DFT results

Task: estimate the r2SCAN+rVV10 result for rutile TiO₂ with 1 Mg_Ti and 2 H_i per 8-f.u. cell (most stable of the configurations tested, unstressed, monoclinic Cm) (remark: not checked against measurements).
Answer: oxygen character of the valence-band-edge states 0.96, Ti-projected weight of the conduction band edge 0.94 and O-projected weight of the conduction band edge 0.06

Task: estimate the r2SCAN+rVV10 result for SrTiO₃ with the perovskite structure ((110) film clamped to the lattice of LaNiO3, space group Imm2) (remark: not checked against measurements).
Answer: oxygen character of the valence-band-edge states 0.97 and Ti-projected weight of the conduction band edge 0.92

Task: estimate the r2SCAN+rVV10 result for CaHfO₃ with the perovskite structure (pseudomorphic (110) layer, equibiaxial strain 0%, crystal symmetry P-1) (remark: not checked against measurements).
Answer: oxygen character of the valence-band-edge states 0.94, hafnium character of the valence-band-edge states 0.05, Hf-projected weight of the conduction band edge 0.83, Ca-projected weight of the conduction band edge 0.09 and O-projected weight of the conduction band edge 0.08

Q: What does r2SCAN+rVV10 give for anatase-type TiO₂ containing 1 interstitial H and 1 Ti-site B for every 8 formula units (most stable configuration found, fully relaxed cell, P1 symmetry) (remark: not checked against measurements)?
A: The oxygen character of the valence-band-edge states is 0.94, the titanium character of the valence-band-edge states is 0.06 and the Ti-projected weight of the conduction band edge is 0.97.

Task: estimate the r2SCAN+rVV10 result for perovskite SrTiO₃ with 2 Sr replaced by La and 2 Ti by Sc in a supercell of 8 formula units (one quasi-random cell, stress-free, space group Cc) (remark: not checked against measurements).
Answer: oxygen character of the valence-band-edge states 0.93, Ti-projected weight of the conduction band edge 0.91 and O-projected weight of the conduction band edge 0.07

Task: estimate the r2SCAN+rVV10 result for perovskite SrTiO3 with 2 Sc for Ti and 1 O vacancy in 8 formula units (lowest arrangement found, stress-free, space group P1) (remark: not checked against measurements).
Answer: oxygen character of the valence-band-edge states 0.98, Ti-projected weight of the conduction band edge 0.85, O-projected weight of the conduction band edge 0.06 and Sc-projected weight of the conduction band edge 0.06

Task: estimate the r2SCAN+rVV10 result for rutile TiO2 ((101) film strained 50% of the way to the lattice of WO2, space group P1) (remark: not checked against measurements; its symmetry isn't settled).
Answer: oxygen character of the valence-band-edge states 0.95, titanium character of the valence-band-edge states 0.05 and Ti-projected weight of the conduction band edge 0.96

Task: estimate the r2SCAN+rVV10 result for (Y, Mo) co-doped anatase TiO₂ (2 Y_Ti + 1 Mo_Ti in 8 f.u.) (most stable configuration found, fully relaxed cell, P1 symmetry) (remark: not checked against measurements; the anatase cell is partly reconstructed).
Answer: oxygen character of the valence-band-edge states 0.95, Mo-projected weight of the conduction band edge 0.63, O-projected weight of the conduction band edge 0.17, Ti-projected weight of the conduction band edge 0.10 and Y-projected weight of the conduction band edge 0.10

Task: estimate the r2SCAN+rVV10 result for layered perovskite Sr₂TiO₄ (Ruddlesden-Popper type) with Ba occupying 1 of the Sr sites in every 4 formula units (relaxed to zero stress, P4mm symmetry) (remark: not checked against measurements).
Answer: oxygen character of the valence-band-edge states 0.95 and Ti-projected weight of the conduction band edge 0.95

Q: What does r2SCAN+rVV10 give for anatase TiO₂:Zr (2 Zr_Ti per 8 f.u.) (one special quasirandom structure, stress-free, space group P-1) (remark: not checked against measurements)?
A: The oxygen character of the valence-band-edge states is 0.97 and the Ti-projected weight of the conduction band edge is 0.96.

Q: What does r2SCAN+rVV10 give for rocksalt MgO with 1 Mg replaced by Sr in a supercell of 16 formula units (stress-free, space group Im-3m) (remark: not checked against measurements)?
A: The oxygen character of the valence-band-edge states is 0.96, the Mg-projected weight of the conduction band edge is 0.48 and the O-projected weight of the conduction band edge is 0.48.

Task: estimate the r2SCAN+rVV10 result for rutile TiO₂ with 1 Er_Ti and 1 H_i per 8-f.u. cell (most stable configuration found, fully relaxed cell, P1 symmetry) (remark: not checked against measurements; 4f levels left out).
Answer: oxygen character of the valence-band-edge states 0.97, Ti-projected weight of the conduction band edge 0.95 and O-projected weight of the conduction band edge 0.05